DFT results

formula	symmetry	case	functional	remark	result
Al	Fm-3m	randomly placed interstitial N atoms, 12.0 per 100 lattice sites	r²SCAN on PBEsol geometries	-	approximate relative contribution of aluminum to the PDOS at E_F 86 %; approximate relative contribution of nitrogen to the PDOS at E_F 14 %
Ru(PhEt)(chd) adsorbed on Ru(0001) precovered with 5.0 H per nm²	-	1.59 nm² cell, PhEt: ethylbenzene, chd: 1,3-cyclohexadiene	rev-vdW-DF2	the search may have missed a lower arrangement of the layer	minimum adsorbate–surface C–Ru distance 2.22 Å; longest C-C bond length in the adsorbate 1.54 Å; longest Ru-C bond length in the adsorbate 2.33 Å
amorphous HfO2 with 6.7 OH per nm²	-	reaction O-H* + Hf(NMe2)4 → O-Hf(NMe2)3* + HNMe2 (Hf(NMe2)4 = tetrakis(dimethylamido)hafnium) at a full inhibitor layer of butylamine (bound by BuNH2 + OH* → C4H10N* + H2O; 4.2 per nm²), 1.19 nm² cell	r²SCAN+rVV10	a surface atom is drawn up, over an unknown barrier; an unconfirmed saddle; one patch of a glass that a learned potential made	QTAIM charge of the reacting O atom at the transition state -1.33 e; QTAIM charge of the reacting H atom at the transition state 0.54 e; QTAIM charge of the reacting Hf atom at the transition state 2.46 e; QTAIM charge of the reacting N atom at the transition state -1.26 e
rearranged form of fluorinated β-Ga2O3(010), with terminal F and bridging F, after replacing 0.7 O per nm² by 2 F each	-	removal of one surface atom as GaF3(g), 1.37 nm² supercell	rev-vdW-DF2//r²SCAN+rVV10	not checked against measurements; an upper bound	minimum removal energy over the sites sampled, any ligands coming from the surface 3.11 eV
ferroelectric Pca2_1 Hf0.5Zr0.5O2(001) film sandwiched between Mo(110) electrodes under short-circuit conditions	-	8 cation planes thick, ordered alloy, bcc Mo strained to fit the film, abrupt single-domain model, polarization counted from cubic fluorite, with Nb in place of all the outermost cations and 1/2 O added for each outermost cation at its top interface, at the top electrode	LDA on r²SCAN+rVV10 geometries	the same calculation in r2SCAN+rVV10 missed its lab check; includes any change in the interface's bonding	switching-induced shift of the electron injection barrier (P away from minus toward the electrode) 0.41 eV
wurtzite-type AlN with strontium substituted on 4.17% and silicon on 4.17% of the cation sites	-	no applied stress, one SQS realization with cell contents Al44Sr2Si2N48	HSE06	the same calculation in r2SCAN+rVV10 missed its lab check	ε∞ (E ⊥ c) 4.24; extraordinary component of the high-frequency dielectric tensor, E ∥ c 4.39
silicon-I	-	substitutional iodine (ISi), in the q = +1 charge state	HSE06	rough, as its electronic state depends on the k-points	minimum principal value of the onsite force-constant tensor Φ_ii of the iodine atom 3.4 eV/Å²; middle eigenvalue of the on-site force-constant matrix of I 3.4 eV/Å²; I self-force constant along the stiffest principal axis 4.2 eV/Å²
gas-phase reaction Rh(cod)Cp → Rh(cyclo[CH2CH2CHCHCH2CHCHCH]) + CpH	-	cod: 1,5-cyclooctadiene	transition-state theory on ωB97M-V//PBE0-D3(BJ) with Lindemann falloff	this method missed its lab check on main-group rates; the saddle lies below the separated products; a ground state's spin is unsure	log10 k(T, p) in s⁻¹ for T = 300 °C, p = 100 Pa, bath gas N2 -20.1
Al–W pair (neutral atoms, isolated)	-	spin-polarized (unrestricted), lowest state found	scalar-relativistic r²SCAN	-	expectation value of S² at a separation of 0.25 Å 0.77; expectation value of S² at a separation of 0.3 Å 0.76; expectation value of S² at a separation of 0.35 Å 0.76; expectation value of S² at a separation of 0.4 Å 0.76; expectation value of S² at a separation of 0.45 Å 0.75; expectation value of S² at a separation of 0.5 Å 1.12
β-W-type InNb3	-	r2SCAN-relaxed structure	r²SCAN + SOC + Boltzmann transport with a constant mean free path	not checked against measurements; the lattice has imaginary phonons at 295 K in one or more functionals	orbital contribution to the transverse MR ratio (3-axis avg., B·λ = 100 T·nm) 2.4 %; orbital contribution to the transverse MR ratio (3-axis avg., B·λ = 1000 T·nm) 64 %; longitudinal orbital MR ratio [ρ(B) − ρ(0)]/ρ(0) at Bℓ = 100 T nm, three-axis mean 0.82 %; longitudinal orbital MR ratio [ρ(B) − ρ(0)]/ρ(0) at Bℓ = 1000 T nm, three-axis mean 9.8 %
CoSi2 (cobalt disilicide)	-	B step edge (close-packed, triangular microfacet) on the (111) face, C1 (fluorite), unreconstructed, vicinal plane: (553), terrace: 14.1 Å wide with a complete Si-Co-Si top layer, step: one layer high and stoichiometric, edge: most stable in PBEsol at the centre of the chemical potential window, lowest coordination number: 6 (Co), site: Co with coordination number 6 within 2.76 Å	PBEsol	-	outward displacement from the bulk position normal to the vicinal surface 0.01 Å; mean bond-length relaxation (d − d_bulk)/d_bulk -0.2 %; mean energy of the filled d states (E_F set to zero) -1.94 eV
Si-Si bond cleavage in Si(OH)3-SiH3 (a cluster model of silicon) by F⁻ in aqueous solution	-	no further explicit waters, etchant at 1 mol/L, associative path	LC-ωPBE-D3(BJ)/SMD//B3LYP-D4	this method missed its lab check; with so few waters the separated reactants lie too high, so the etchant seems too reactive	G_rel of the product complex (25 °C, reference: infinitely separated reactants) -122.8 kJ mol⁻¹
gaseous Ru(dmbd)	-	name: (2,3-dimethylbutadiene)ruthenium	ωB97M-V//ωB97X-D3(BJ)	-	proportion of Ru 4d character in the vertically ionised molecular orbital 93 %; rms radius of the hole orbital for vertical ionization 1.2 Å
SiH2Cl* → SiH2* + Cl* on the Si-terminated NiSi2(111) surface	-	-	r²SCAN+rVV10//rev-vdW-DF2	not checked against measurements	reaction energy for separately adsorbed reactants and products -0.14 eV
Mo(NH3)Cl2* decomposition to Mo(NH2)Cl2* + H* over Mo/N-terminated β-Mo2N(001)	-	-	optB88-vdW//rev-vdW-DF2	this method puts whole depositions too far uphill	reaction energy for separately adsorbed reactants and products -0.37 eV
polar orthorhombic Pca21 phase of ZrO2 in which yttrium replaces 6.25% of the cations, filling consecutive cation planes normal to c one at a time, and 1.56% of the oxygen atoms are removed for charge balance	-	zero stress, Zr30Y2O63 supercell, homogeneous polarization switching via the tetragonal phase	r²SCAN+rVV10	-	volume per cation at the transition state 34.23 Å3; calculated bandgap energy (at the transition state) 4.27 eV
Mo(NMe2)4 adsorbed on α-cristobalite SiO2(101) with 2.4 OSiMe3 and 2.4 OH per nm²	-	adsorbed as the whole molecule, 0.61 per square nanometre	RPBE-D3//r²SCAN+rVV10	not checked against measurements; one of several forms of this termination	adsorption energy, negative when adsorption is favourable -0.66 eV
amorphous In-Ga-Zn oxide (In:Ga:Zn = 1:3:6)	-	In atom (bonded to 5 O; 3.84 Å from the defect) at an O vacancy holding one H (charge +1; as H on metal; the missing O was bonded to 1 Ga and 3 Zn; nearest metals Ga at 1.7 Å, Zn at 2.1 Å, Zn at 2.4 Å, Zn at 2.8 Å and Zn at 3.3 Å)	LAK on r²SCAN geometries	such values missed their lab check, which had only other elements; a learned potential made the glass; the sign means little, as η is near 1	¹¹⁵In C_Q 174 MHz
Ru single atom + V_S(top) in free-standing 1H-NbS2 monolayer	-	transition-state structure for through-plane migration across the sheet	rev-vdW-DF2	-	z − z_mid, with z_mid the mid-plane of the sheet 0.69 Å; Bader charge on the Ru atom 0.24 e; Ru magnetic moment (Hirshfeld) 0.58 μ_B; total spin magnetic moment 0.87 μ_B; shortest Ru-S distance 2.34 Å; shortest Ru-Nb distance 2.62 Å
gas-phase reaction TiCp2(OH)2 → TiCp2(OH) + OH	-	-	ωB97M(2)//PBE0-D3(BJ)	not checked against measurements	ΔH_diss(298 K) of the bond 338.2 kJ mol⁻¹
Co 4-atom cluster supported on TiN(111) with a complete O layer occupying the next layer of N sites	-	before reaction with the surface	RPBE	the same calculation in r2SCAN+rVV10 missed its lab check; an idealized termination	energy of the heaped or upright form less the flat-lying form -0.06 eV
gas-phase ion-pair formation e⁻ + MoCl5(NHMe) → MoCl5⁻ + NHMe⁺ (rearranged) + e⁻	-	-	PBE0-D3(BJ)//ωB97X-D3(BJ)	not checked against measurements	0 K thermochemical limit for the reaction 3.40 eV
InGaZnO4 in a low-density amorphous state at 5.53 g/cm³	-	O atom (bonded to 2 In, 1 Ga and 1 Zn; 2.98 Å from the defect) at an O vacancy holding two H (charge 0; as two H on metals; the missing O was bonded to 1 In and 2 Ga; nearest metals Ga at 1.6 Å, In at 2.2 Å, Ga at 2.5 Å, Zn at 2.9 Å and Ga at 3.6 Å)	LAK on r²SCAN geometries	such values missed their lab check; a learned potential made the glass	¹⁷O quadrupolar coupling constant C_Q 2.83 MHz
gaseous CrO2(NH2)2	-	name: diamidodioxochromium	ωB97M-V//ωB97X-D3(BJ)	a structure keeps a stray imaginary mode	energy of the optimised anion relative to the vertically formed anion -0.82 eV
non-crystalline In–Ga–Zn oxide with [In]:[Ga]:[Zn] = 4:2:3	-	10 non-hydroxyl O atoms (those within 4 Å of the defect) at interstitial H (charge +1; as a hydroxyl; nearest metals In at 2.6 Å, In at 2.7 Å, Zn at 2.9 Å, In at 3.2 Å and In at 3.3 Å)	r2SCAN	not checked against measurements; a learned potential made the glass; without the cell's charged background, about 0.2 eV higher per unit of positive charge	average initial-state O 1s BE shift vs. the same atoms in the defect-free cell 0.20 eV
bare Cu2O(111) surface	-	ordered monolayer of the thiol C11H24S (R-SH → RS* + H*, R = undecyl, H* on a surface anion), molecules packed at 4.84 per nm², 3 to a cell	rev-vdW-DF2	not checked against measurements; a non-stoichiometric surface may be more stable; the molecules pull a cation off the surface, and may etch it	SAM formation energy per molecule vs the unfunctionalized surface and gas-phase precursor (negative if exothermic) -2.52 eV; energy change per unit area on reaction of the gas with the uncoated surface (negative if energy is released) -12.2 eV/nm²
TaO(OH)2–OTaO(OH)2 + H3O⁺(aq) (Ta–O acid hydrolysis, Ta2O5 cluster model)	-	extra explicit H2O: 4, etchant: 1 mol/L, reaction type: hydrolysis	r²SCAN-D4/SMD//B3LYP-D4	this method missed its lab check; the change with temperature is unreliable; the metal has fewer neighbors than in many solids, so may react far more easily than its film; the metal may hold too few waters; ωB97M-V's barriers on metals are below measured ones; forms with a further bridge, which can be much lower, were left out	log10 of the Eyring rate constant per bond (s⁻¹) at 80 °C and 1 M etchant 3.2; log10 of the Eyring rate constant per bond (s⁻¹) at 160 °C and 1 M etchant 5.0
ceria (CeO2)	Fm-3m	interstitial Al	DD-RSH-CAM	this charge state isn't settled	d_NN(Al–O) at q = +3 1.77 Å; d_NN(Al–O) at q = +2 1.77 Å
gaseous MoCp(CO)	-	name: carbonyl(cyclopentadienyl)molybdenum	r²SCAN-D4//ωB97X-D3(BJ)	a ground state's spin is unsure	electronic energy of the sextet relative to the doublet 0.00 eV; electronic energy of the quartet relative to the doublet 0.28 eV
diamond (carbon)	-	nitrogen–nitrogen complex (NC–NC), charge 0, atom: C with 4 C at 1.52 to 1.55 Å, 2.3 Å from the defect	PBEsol ΔSCF on r²SCAN geometries	such values missed their lab check	C 1s core-level shift relative to the perfect crystal -0.21 eV
non-crystalline In–Ga–Zn oxide with [In]:[Ga]:[Zn] = 2:1:1	-	O atom (bonded to 2 In and 1 Ga; 2.40 Å from the defect) at interstitial H (charge +1; as a hydroxyl; nearest metals Zn at 2.5 Å, In at 2.7 Å, In at 2.8 Å, In at 3.2 Å and In at 3.2 Å)	r2SCAN	such values missed their lab check; a learned potential made the glass	¹⁷O quadrupolar coupling constant C_Q 3.95 MHz; quadrupolar asymmetry 0.38
dissociation of adsorbed CH3N(CH)CHCN(CH2)CH3 into adsorbed CH3N(C)CHCN(CH2)CH3 and H on Co(0001)	-	-	rev-vdW-DF2	not checked against measurements	reaction energy for separately adsorbed reactants and products -0.29 eV